Relaxed structures from a DFT study of the etch step (*Ge)2(*GeH)Ge• + FNO(g) → (*Ge)2(*GeH)GeF + NO(g) (the dangling bond taking F from FNO) on Ge(100)-(2×1), with one H on each dimer atom

They can include metastable forms, forms that only their symmetry keeps from distorting, and reference structures, such as a clean host or a free molecule. Many lattices were held, and may come from another functional. Learned potentials proposed many of the starting structures, and made any amorphous part.

A slab (1 F, 56 Ge, 23 H, 1 N and 1 O atoms, net moment 1 μB), relaxed in r2SCAN+rVV10 with the first 32 atoms held:
82
Lattice="11.3135 0 0 0 11.3135 0 0 0 25" pbc="T T F"
H 3.677 0.849 6.007
H 9.331 0.846 6
H 4.808 1.98 6.007
H 10.467 1.982 6
H 0.846 3.674 6
H 6.505 3.677 6.007
H 1.982 4.811 6
H 7.637 4.808 6.007
H 3.674 6.503 6
H 9.334 6.505 6.007
H 4.811 7.639 6
H 10.465 7.637 6.007
H 0.849 9.334 6.007
H 6.503 9.331 6
H 1.98 10.465 6.007
H 7.639 10.467 6
Ge 2.828 0 6.937
Ge 8.485 0 6.937
Ge 0 2.828 6.937
Ge 5.657 2.828 6.937
Ge 2.828 5.657 6.937
Ge 8.485 5.657 6.937
Ge 0 8.485 6.937
Ge 5.657 8.485 6.937
Ge 1.414 1.414 8.352
Ge 7.071 1.414 8.352
Ge 4.243 4.243 8.352
Ge 9.899 4.243 8.352
Ge 1.414 7.071 8.352
Ge 7.071 7.071 8.352
Ge 4.243 9.899 8.352
Ge 9.899 9.899 8.352
Ge 11.293 0.02 9.763
Ge 8.51 2.803 9.764
Ge 2.804 2.854 9.764
Ge 0.017 5.636 9.763
Ge 5.637 5.678 9.762
Ge 2.854 8.461 9.763
Ge 8.459 8.51 9.762
Ge 5.676 11.296 9.762
Ge 4.239 1.416 11.097
Ge 7.072 4.242 11.095
Ge 9.894 7.073 11.096
Ge 1.418 9.898 11.095
Ge 9.901 1.41 11.265
Ge 1.41 4.245 11.26
Ge 4.251 7.074 11.263
Ge 7.066 9.902 11.259
Ge 5.659 2.829 12.467
Ge 8.484 5.654 12.47
Ge 11.312 8.487 12.461
Ge 2.831 11.311 12.468
Ge 0.004 2.826 12.724
Ge 2.823 5.666 12.716
Ge 5.656 8.497 12.73
Ge 8.483 11.306 12.726
Ge 1.494 1.332 14.022
Ge 6.991 1.486 14.027
Ge 4.291 4.155 14.017
Ge 9.828 4.319 14.026
Ge 7.162 7.022 14.034
Ge 1.334 7.155 14.02
Ge 9.981 9.817 14.025
Ge 4.16 9.977 14.043
Ge 6.207 5.099 15.219
Ge 5.122 0.541 15.299
Ge 3.347 2.298 15.294
Ge 7.983 3.329 15.293
Ge 10.797 6.177 15.288
Ge 9.041 7.952 15.303
Ge 2.288 9.015 15.294
Ge 0.526 10.787 15.288
N 5.827 8.655 16.357
H 2.961 2.686 16.738
H 11.177 5.794 16.737
H 2.657 8.629 16.743
H 0.142 11.172 16.735
H 5.497 0.199 16.758
H 8.329 2.98 16.758
H 8.693 8.328 16.759
F 5.772 5.512 16.883
O 5.515 8.406 17.437

A slab (1 F, 56 Ge, 23 H, 1 N and 1 O atoms, net moment 1 μB), relaxed in r2SCAN+rVV10 with the first 32 atoms held:
82
Lattice="11.3135 0 0 0 11.3135 0 0 0 25" pbc="T T F"
H 3.677 0.849 6.007
H 9.331 0.846 6
H 4.808 1.98 6.007
H 10.467 1.982 6
H 0.846 3.674 6
H 6.505 3.677 6.007
H 1.982 4.811 6
H 7.637 4.808 6.007
H 3.674 6.503 6
H 9.334 6.505 6.007
H 4.811 7.639 6
H 10.465 7.637 6.007
H 0.849 9.334 6.007
H 6.503 9.331 6
H 1.98 10.465 6.007
H 7.639 10.467 6
Ge 2.828 0 6.937
Ge 8.485 0 6.937
Ge 0 2.828 6.937
Ge 5.657 2.828 6.937
Ge 2.828 5.657 6.937
Ge 8.485 5.657 6.937
Ge 0 8.485 6.937
Ge 5.657 8.485 6.937
Ge 1.414 1.414 8.352
Ge 7.071 1.414 8.352
Ge 4.243 4.243 8.352
Ge 9.899 4.243 8.352
Ge 1.414 7.071 8.352
Ge 7.071 7.071 8.352
Ge 4.243 9.899 8.352
Ge 9.899 9.899 8.352
Ge 11.294 0.02 9.766
Ge 8.514 2.801 9.762
Ge 2.803 2.856 9.765
Ge 0.018 5.637 9.762
Ge 5.634 5.679 9.763
Ge 2.85 8.463 9.766
Ge 8.46 8.509 9.766
Ge 5.677 11.292 9.757
Ge 4.235 1.404 11.089
Ge 7.074 4.239 11.088
Ge 9.903 7.077 11.099
Ge 1.413 9.896 11.102
Ge 9.903 1.411 11.268
Ge 1.412 4.252 11.264
Ge 4.241 7.07 11.266
Ge 7.067 9.906 11.26
Ge 5.66 2.815 12.447
Ge 8.486 5.654 12.462
Ge 0.008 8.48 12.478
Ge 2.827 11.311 12.472
Ge 0.006 2.831 12.728
Ge 2.815 5.672 12.736
Ge 5.64 8.505 12.724
Ge 8.487 11.307 12.73
Ge 1.495 1.338 14.028
Ge 6.985 1.482 14.022
Ge 4.287 4.134 13.992
Ge 9.831 4.33 14.027
Ge 7.169 7.042 14.005
Ge 9.984 9.821 14.027
Ge 4.148 9.98 14.046
Ge 1.341 7.163 14.059
Ge 6.221 5.086 15.122
Ge 5.127 0.526 15.3
Ge 3.359 2.292 15.303
Ge 7.987 3.326 15.289
Ge 10.789 6.186 15.306
Ge 9.027 7.961 15.305
Ge 2.294 9.023 15.33
Ge 0.529 10.792 15.291
F 3.718 6.292 16.279
H 5.52 0.15 16.746
H 2.983 2.704 16.742
H 8.618 8.342 16.745
H 0.126 11.192 16.73
H 8.291 3.018 16.77
H 11.152 5.794 16.755
H 2.65 8.697 16.79
O 5.728 5.564 16.961
N 4.995 6.577 17.098

A slab (1 F, 56 Ge, 23 H, 1 N and 1 O atoms, net moment 1 μB), relaxed in r2SCAN+rVV10 with the first 32 atoms held:
82
Lattice="11.3135 0 0 0 11.3135 0 0 0 25" pbc="T T F"
H 3.677 0.849 6.007
H 9.331 0.846 6
H 4.808 1.98 6.007
H 10.467 1.982 6
H 0.846 3.674 6
H 6.505 3.677 6.007
H 1.982 4.811 6
H 7.637 4.808 6.007
H 3.674 6.503 6
H 9.334 6.505 6.007
H 4.811 7.639 6
H 10.465 7.637 6.007
H 0.849 9.334 6.007
H 6.503 9.331 6
H 1.98 10.465 6.007
H 7.639 10.467 6
Ge 2.828 0 6.937
Ge 8.485 0 6.937
Ge 0 2.828 6.937
Ge 5.657 2.828 6.937
Ge 2.828 5.657 6.937
Ge 8.485 5.657 6.937
Ge 0 8.485 6.937
Ge 5.657 8.485 6.937
Ge 1.414 1.414 8.352
Ge 7.071 1.414 8.352
Ge 4.243 4.243 8.352
Ge 9.899 4.243 8.352
Ge 1.414 7.071 8.352
Ge 7.071 7.071 8.352
Ge 4.243 9.899 8.352
Ge 9.899 9.899 8.352
Ge 11.294 0.019 9.764
Ge 8.51 2.803 9.764
Ge 2.803 2.855 9.762
Ge 0.018 5.638 9.762
Ge 5.635 5.677 9.763
Ge 2.853 8.459 9.763
Ge 8.46 8.51 9.763
Ge 5.677 11.296 9.762
Ge 4.239 1.419 11.095
Ge 7.071 4.241 11.095
Ge 9.897 7.074 11.097
Ge 1.415 9.893 11.095
Ge 9.902 1.412 11.265
Ge 1.411 4.247 11.259
Ge 4.237 7.061 11.265
Ge 7.068 9.902 11.259
Ge 2.827 0 12.46
Ge 5.657 2.83 12.469
Ge 8.485 5.654 12.467
Ge 0.002 8.481 12.469
Ge 0.008 2.83 12.724
Ge 2.817 5.655 12.734
Ge 5.646 8.489 12.717
Ge 8.486 11.308 12.723
Ge 1.495 1.331 14.021
Ge 6.992 1.483 14.022
Ge 4.29 4.147 14.037
Ge 9.829 4.321 14.026
Ge 7.156 7.02 14.018
Ge 1.335 7.153 14.045
Ge 9.978 9.817 14.022
Ge 4.157 9.979 14.021
Ge 6.217 5.099 15.218
Ge 5.135 0.515 15.289
Ge 3.359 2.27 15.302
Ge 7.985 3.325 15.288
Ge 10.772 6.189 15.301
Ge 9.013 7.964 15.296
Ge 2.293 9.031 15.292
Ge 0.521 10.79 15.284
N 2.755 5.575 16.333
H 5.521 0.137 16.738
H 8.622 8.35 16.74
H 2.677 8.669 16.743
H 0.138 11.175 16.732
H 2.977 2.626 16.754
H 8.329 2.978 16.753
H 11.12 5.812 16.759
F 5.814 5.52 16.889
O 2.97 5.9 17.417

A slab (1 F, 56 Ge, 23 H, 1 N and 1 O atoms, net moment 1 μB), relaxed in r2SCAN+rVV10 with the first 32 atoms held:
82
Lattice="11.3135 0 0 0 11.3135 0 0 0 25" pbc="T T F"
H 3.677 0.849 6.007
H 9.331 0.846 6
H 4.808 1.98 6.007
H 10.467 1.982 6
H 0.846 3.674 6
H 6.505 3.677 6.007
H 1.982 4.811 6
H 7.637 4.808 6.007
H 3.674 6.503 6
H 9.334 6.505 6.007
H 4.811 7.639 6
H 10.465 7.637 6.007
H 0.849 9.334 6.007
H 6.503 9.331 6
H 1.98 10.465 6.007
H 7.639 10.467 6
Ge 2.828 0 6.937
Ge 8.485 0 6.937
Ge 0 2.828 6.937
Ge 5.657 2.828 6.937
Ge 2.828 5.657 6.937
Ge 8.485 5.657 6.937
Ge 0 8.485 6.937
Ge 5.657 8.485 6.937
Ge 1.414 1.414 8.352
Ge 7.071 1.414 8.352
Ge 4.243 4.243 8.352
Ge 9.899 4.243 8.352
Ge 1.414 7.071 8.352
Ge 7.071 7.071 8.352
Ge 4.243 9.899 8.352
Ge 9.899 9.899 8.352
Ge 11.293 0.02 9.763
Ge 8.51 2.803 9.765
Ge 2.806 2.853 9.763
Ge 0.018 5.637 9.76
Ge 5.637 5.676 9.763
Ge 2.853 8.46 9.762
Ge 8.46 8.508 9.764
Ge 5.676 11.296 9.762
Ge 4.243 1.42 11.098
Ge 7.071 4.241 11.097
Ge 9.897 7.071 11.096
Ge 1.416 9.895 11.094
Ge 9.901 1.411 11.266
Ge 1.413 4.248 11.255
Ge 4.242 7.066 11.261
Ge 7.065 9.9 11.259
Ge 2.828 -0.001 12.46
Ge 5.658 2.832 12.474
Ge 8.483 5.656 12.468
Ge 0 8.483 12.465
Ge 0.007 2.833 12.72
Ge 2.82 5.662 12.723
Ge 5.647 8.489 12.724
Ge 8.481 11.306 12.722
Ge 1.495 1.335 14.015
Ge 6.99 1.481 14.025
Ge 4.287 4.156 14.038
Ge 9.829 4.322 14.022
Ge 7.158 7.019 14.024
Ge 1.332 7.149 14.039
Ge 9.976 9.818 14.02
Ge 4.154 9.979 14.027
Ge 6.23 5.092 15.223
Ge 5.127 0.522 15.295
Ge 3.353 2.28 15.296
Ge 7.993 3.318 15.286
Ge 10.778 6.186 15.295
Ge 9.02 7.961 15.299
Ge 2.284 9.032 15.293
Ge 0.518 10.796 15.276
N 3.097 5.918 16.212
H 5.508 0.144 16.744
H 2.966 2.673 16.738
H 11.165 5.806 16.742
H 8.631 8.347 16.742
H 0.136 11.182 16.724
H 8.336 2.978 16.753
H 2.648 8.698 16.756
F 5.873 5.489 16.91
O 2.841 5.637 17.3

A slab (1 F, 56 Ge, 23 H, 1 N and 1 O atoms, net moment 1 μB), relaxed in r2SCAN+rVV10 with the first 32 atoms held:
82
Lattice="11.3135 0 0 0 11.3135 0 0 0 25" pbc="T T F"
H 3.677 0.849 6.007
H 9.331 0.846 6
H 4.808 1.98 6.007
H 10.467 1.982 6
H 0.846 3.674 6
H 6.505 3.677 6.007
H 1.982 4.811 6
H 7.637 4.808 6.007
H 3.674 6.503 6
H 9.334 6.505 6.007
H 4.811 7.639 6
H 10.465 7.637 6.007
H 0.849 9.334 6.007
H 6.503 9.331 6
H 1.98 10.465 6.007
H 7.639 10.467 6
Ge 2.828 0 6.937
Ge 8.485 0 6.937
Ge 0 2.828 6.937
Ge 5.657 2.828 6.937
Ge 2.828 5.657 6.937
Ge 8.485 5.657 6.937
Ge 0 8.485 6.937
Ge 5.657 8.485 6.937
Ge 1.414 1.414 8.352
Ge 7.071 1.414 8.352
Ge 4.243 4.243 8.352
Ge 9.899 4.243 8.352
Ge 1.414 7.071 8.352
Ge 7.071 7.071 8.352
Ge 4.243 9.899 8.352
Ge 9.899 9.899 8.352
Ge 11.293 0.02 9.763
Ge 8.511 2.803 9.764
Ge 2.804 2.855 9.762
Ge 0.019 5.637 9.762
Ge 5.636 5.676 9.763
Ge 2.853 8.459 9.763
Ge 8.459 8.51 9.762
Ge 5.677 11.296 9.762
Ge 4.241 1.421 11.096
Ge 7.072 4.241 11.096
Ge 9.896 7.073 11.095
Ge 1.416 9.896 11.094
Ge 9.904 1.412 11.266
Ge 1.414 4.248 11.259
Ge 4.24 7.061 11.264
Ge 7.068 9.903 11.259
Ge 2.828 0.002 12.46
Ge 5.658 2.833 12.471
Ge 8.484 5.656 12.467
Ge 0 8.484 12.463
Ge 0.009 2.831 12.724
Ge 2.819 5.657 12.734
Ge 5.649 8.489 12.717
Ge 8.486 11.309 12.723
Ge 1.496 1.333 14.023
Ge 6.994 1.485 14.022
Ge 4.292 4.149 14.04
Ge 9.829 4.323 14.024
Ge 7.158 7.021 14.021
Ge 1.333 7.157 14.038
Ge 9.98 9.819 14.02
Ge 4.16 9.981 14.019
Ge 6.22 5.101 15.224
Ge 5.136 0.517 15.289
Ge 3.361 2.273 15.302
Ge 7.988 3.327 15.288
Ge 10.775 6.19 15.298
Ge 9.017 7.966 15.296
Ge 2.297 9.029 15.288
Ge 0.525 10.789 15.283
N 2.763 5.581 16.363
H 5.521 0.132 16.736
H 8.628 8.354 16.739
H 2.676 8.664 16.74
H 0.144 11.165 16.734
H 2.982 2.629 16.755
H 8.337 2.977 16.75
H 11.13 5.811 16.753
F 5.825 5.521 16.898
O 2.891 5.804 17.485
